Computed values

monoclinic Rb2InGaAs2O in Cm / optB88-vdW / electron effective mass 0.14 m₀
trigonal AlGeTe3 in P-31m, nanosheet, number of layers: 2 / rVV10 (remark: doubtful) / electron effective mass 0.08 m₀
monoclinic Pt2SSe2Te in P21, nanosheet, number of layers: 4 / DFT-r2SCAN / electron effective mass 0.77 m₀
monoclinic LaInZnTe3 in P21/m / DFT-HSE06 / electron effective mass 0.23 m₀
InGaSe2 in P-1 / HSE12s / electron effective mass 0.16 m₀
triclinic Cs3RbLi4Si2O8 in P1 / DFT-r2SCAN / electron effective mass 0.49 m₀
rhombohedral ordered Mg0.2Cd0.8Te in R3m / r2SCAN+SOC / electron effective mass 0.10 m₀
monoclinic TlAsP2Se6 in P21 / DFT-PBEsol / electron effective mass 0.35 m₀
monoclinic InGa4AlSb6 in Cm / HISS+SOC / electron effective mass 0.15 m₀
CsNa2H3 in Immm / DFT-PBEsol / electron effective mass 0.50 m₀
monoclinic Te4As3PS2 in Cm / DFT (LDA) / electron effective mass 0.08 m₀
orthorhombic YTaN2O in Pmc21 / DFT-HSE06 (remark: doubtful) / electron effective mass 1.02 m₀
α-zirconium diiodide in P21/m, nanosheet, 1-layer slab / rVV10 / electron effective mass 0.64 m₀
rhombohedral Sc5CuSe6S2 in R3m / DFT-r2SCAN (remark: doubtful: the result may have an error that comes from the set-up or the analysis) / electron effective mass 0.76 m₀
Ga8AlInAs2P8 in C2 / DFT-PBEsol / electron effective mass 0.16 m₀
orthorhombic WSSe in Pmma, nanosheet, number of layers: 2 / r2SCAN+D3(BJ) / electron effective mass 0.42 m₀